HSE06 predicts that a neutral Mo-on-Co antisite in Mo2CoNi (space group I4/mmm) (32-atom cell) (remark: doubtful) has a total spin moment per cell of 7.89 μB.

HSE06 predicts that neutral Cu at an interstitial site in YGaAl₆N₈ (space group #111) (32-atom simulation cell) (remark: doubtful) has a total spin moment per cell of 0.000 μB and a maximum local spin moment of 0.000 μB.

PBEsol predicts that a neutral Sb vacancy defect in FrNa₂SbS₄ (space group #121) (32-atom simulation cell) has a total spin moment per cell of 5 μB and a maximum local spin moment of 0.948 μB.

r²SCAN+D3(BJ) predicts that a neutral I vacancy defect (site 1 of 2) in NbOBrI₂ (space group #5) (30-atom simulation cell) has a total spin moment per cell of 1 μB.

r²SCAN predicts that In₂Al₅GeSb₆ (space group #1) (closely spaced impurity pair) (remark: doubtful) has a total spin moment per cell of 0.222 μB, a maximum local spin moment of 0.048 μB and a pair interaction energy (negative = attractive) of 0.074 eV.

SCAN+rVV10 predicts that Pb at the Ga position (site 2 of 2) in Ga₃Al₄BN₈ (space group #8) (1 out of 12) has a total spin moment per cell of 0.998 μB and a maximum local spin moment of 0.236 μB.

HSE06 predicts that I at the Se position (site 3 of 3) in a sheet of VPtSe₃Te (8.33% I doping) has a total spin moment per cell of 5 μB and a maximum local spin moment of 1.427 μB.

LDA gives In at the Zn position in Zn₄P₆N₁₂O (space group #217) (1 out of 8) a total spin moment per cell of 0.999 μB and a maximum local spin moment of 0.246 μB.

rMGGAC gives vanadium at the Sn position in BeAg₂SnS₄ (space group #82) (1 out of 4) a total spin moment per cell of 1 μB and a maximum local spin moment of 1.149 μB.

r²SCAN+rVV10 gives P substituting for O in Sr2MnGe2OS6 (space group P-421m) (1 in 4) (remark: not the ground state; doubtful: the run may have ended in a false, metastable or unconverged electronic or spin state) a total spin moment per cell of 21 μB.

r²SCAN+rVV10 gives Mn substituting for Cd (site 1 of 5) in Cd5HgS3Se3 (space group P3m1) (1 in 15) a total spin moment per cell of 5 μB and a maximum local spin moment of 4.407 μB.

LDA predicts that Bi substituting for Te (site 2 of 7) in Cd2Hg2Zn3Te7 (space group Cm) (1 in 21) (remark: doubtful: the moment doesn't fit the electron count, so bands are partly filled on this k-mesh) has a total spin moment per cell of 0.514 μB and a maximum local spin moment of 0.065 μB.

PBEsol gives a neutral O vacancy (site 8 of 8) in HfTi2VO8 (space group Cm) (36-atom cell) a total spin moment per cell of 5 μB and a maximum local spin moment of 1.122 μB.

LDA gives In at the Zn position in MnZnTi₂O₆ (space group #146) (1 out of 4) a total spin moment per cell of 19 μB and a maximum local spin moment of 4.576 μB.

PBEsol predicts that Co at the Nb position (3-fold site) in Ba₅Nb₄O₁₅ (space group #164) (1 out of 4) has a total spin moment per cell of 2 μB and a maximum local spin moment of 1.103 μB.

r²SCAN gives a neutral Ca vacancy defect (site 2 of 2) in BaCa₃Se₄ (space group #123) (32-atom simulation cell) (remark: doubtful: the moment doesn't fit the electron count, so bands are partly filled on this k-mesh) a total spin moment per cell of 1.482 μB and a maximum local spin moment of 0.270 μB.

TM gives Mg at the Pt position in L12 VPt₃ (4.17% Mg doping) (remark: doubtful: the k-mesh, or the interpolation on it, may be too coarse) a total spin moment per cell of 11.56 μB.

r²SCAN predicts that a neutral Sr-on-Cu antisite defect (site 2 of 2) in SrCu₃O₄ (space group #65) (32-atom simulation cell) (remark: doubtful) has a total spin moment per cell of 3 μB and a maximum local spin moment of 0.584 μB.

PBEsol predicts that Ga substituting for Sn (site 2 of 2) in SnTaO3 (space group C2) (1 in 6) (remark: doubtful: the moment doesn't fit the electron count, so bands are partly filled on this k-mesh) has a total spin moment per cell of 0.555 μB and a maximum local spin moment of 0.023 μB.

r²SCAN predicts that a neutral Ti vacancy (site 1 of 2) in Cu2Ti3O8 (space group C2/m) (26-atom cell) (remark: not the ground state) has a total spin moment per cell of 0.061 μB and a maximum local spin moment of 0.029 μB.

BEEF-vdW gives a neutral Rb vacancy (site 2 of 2) in Rb2Li4SbBi (space group Pmm2) (32-atom cell) (remark: doubtful) a total spin moment per cell of 0.483 μB and a maximum local spin moment of 0.042 μB.

PBEsol+SOC predicts that Cr at the Bi position in Bi₂O₂Se (space group #139) (1 out of 10) has a total spin moment per cell of 2.971 μB, a maximum local spin moment of 2.890 μB and a largest absolute orbital contribution to an atom's magnetic moment of 0.010 μB.

r²SCAN gives B at the Ge position in SnGeO₄ (space group #65) (1 out of 8) a total spin moment per cell of 1 μB and a maximum local spin moment of 0.362 μB.

r²SCAN+rVV10 gives Si at the P position in H₃Sn₂PCO₃Cl₂ (space group #2) (1 out of 4) a total spin moment per cell of 1.002 μB and a maximum local spin moment of 0.346 μB.

PBEsol gives Nb at the In position in zinc-blende InAs (12.5% Nb doping) (remark: doubtful: the moment doesn't fit the electron count, so bands are partly filled on this k-mesh) a total spin moment per cell of 1.781 μB and a maximum local spin moment of 1.007 μB.

MS1 gives Hg at the Ag position in AgCNS (space group #58) (1 out of 8) (remark: doubtful: the moment doesn't fit the electron count, so bands are partly filled on this k-mesh) a total spin moment per cell of 0.779 μB and a maximum local spin moment of 0.258 μB.

PBEsol gives O at the N position (6-fold site) in Mg₃MnN₃ (space group #63) (1 out of 12) a total spin moment per cell of 0.998 μB and a maximum local spin moment of 2.202 μB.

optB86b-vdW predicts that a neutral Cd vacancy defect (next to 2 S and 2 Te) in Cd₄S₃Te (space group #115) (32-atom simulation cell) (remark: doubtful: the moment doesn't fit the electron count, so bands are partly filled on this k-mesh) has a total spin moment per cell of 0.698 μB and a maximum local spin moment of 0.127 μB.

MS2 predicts that a neutral As-on-In antisite defect (next to 3 As and 1 P) in In₃P₂As (space group #186) (36-atom simulation cell) has a total spin moment per cell of 0.000 μB and a maximum local spin moment of 0.000 μB.

r²SCAN+D3(BJ) gives Ge substituting for B (site 2 of 2) in BS2 (space group P21/c) (1 in 8) a total spin moment per cell of 1 μB and a maximum local spin moment of 0.099 μB.

DSH gives a neutral Al vacancy defect (next to 1 As and 3 P) in GaAl₃P₂As₂ (space group #156) (32-atom simulation cell) (remark: doubtful) a total spin moment per cell of 0.500 μB and a maximum local spin moment of 0.048 μB.

r²SCAN predicts that a neutral Zn vacancy defect (site 1 of 5) in MgZn₅S₃Te₃ (space group #156) (36-atom simulation cell) (remark: doubtful) has a total spin moment per cell of 0.294 μB and a maximum local spin moment of 0.053 μB.